DFT results

rev-vdW-DF2 run on (100) face of bare copper, ordered monolayer of the phosphonic acid C18H39O3P (R-PO(OH)2 → RPO3* + H2, R = octadecyl), 1-molecule cell, 3.94 molecules/nm² (remark: not checked against measurements) finished: monolayer formation energy per molecule from the uncoated substrate and the vapor (negative values favorable) = -2.69 eV, energy change per unit area on reaction of the gas with the uncoated surface (negative if energy is released) = -10.6 eV/nm², Φ_bare = 4.82 eV
optB88-vdW on rev-vdW-DF2 geometries run on clean (-111) surface of monoclinic HfO2, ordered monolayer of the sulfonic acid C4H10O3S (R-SO3H → RSO3* + H*, R = butyl, H* on a surface anion), 1-molecule cell, 2.29 molecules/nm² (remark: not checked against measurements) finished: monolayer formation energy per molecule from the uncoated substrate and the vapor (negative values favorable) = -3.65 eV
rev-vdW-DF2 run on bare (0001)-oriented α-Al2O3 substrate, ordered monolayer of the carboxylic acid C5H10O2 (R-COOH → RCOO* + H*, R = butyl, H* on a surface anion), 1-molecule cell, 5.11 molecules/nm² (remark: not checked against measurements) finished: monolayer formation energy per molecule from the uncoated substrate and the vapor (negative values favorable) = -2.44 eV, energy change per unit area on reaction of the gas with the uncoated surface (negative if energy is released) = -12.4 eV/nm²